Simulation summary

Within transition-state theory with Eckart tunneling on ωB97M-V//ωB97X-D3(BJ), the gas-phase reaction CoCp(CO) + Si(OH)(OSiH3)3 → CoH(OSi(OSiH3)3)Cp(CO) (second reactant: a molecular model of a lone silanol; surface modeled: silica) (remark: not checked against measurements; needs a change of spin, so may be far slower) is found to have a common logarithm of the limiting high-pressure second-order rate constant in cm³/(molecule·s) at 100 °C via the singlet pathway of -29.6, a common logarithm of the limiting high-pressure second-order rate constant in cm³/(molecule·s) at 200 °C via the singlet pathway of -27.3, a common logarithm of the limiting high-pressure second-order rate constant in cm³/(molecule·s) at 300 °C via the singlet pathway of -25.7 and a common logarithm of the limiting high-pressure second-order rate constant in cm³/(molecule·s) at 400 °C via the singlet pathway of -24.5.
Within RPBE//rev-vdW-DF2, cyclo[CH2CH2CHCHCH] adsorbed on Co/Si-terminated CoSi(100) (remark: the same calculation in rev-vdW-DF2 missed its lab check) is found to have an E_f (vs. CH4(g), H2(g)) of 5.48 eV.
an isolated system of two neutral indium atoms (collision: head-on, energy: CM frame, electronic state: lowest found) was studied in scalar-relativistic Hartree-Fock (remark: not checked against measurements), where its minimum internuclear distance at a collision energy of 1000 eV equals 0.723 angstrom and its minimum internuclear distance at a collision energy of 3000 eV equals 0.522 angstrom.
[TiCl5(H2O)]⁻(aq) (octahedral coordination, spin singlet) was studied in B3LYP-D4/C-PCM with no outer waters, where its shortest titanium–chlorine bond length equals 2.268 angstrom, its largest titanium–chlorine bond distance equals 2.354 angstrom and its bond length R(Ti–OH₂) equals 2.215 angstrom.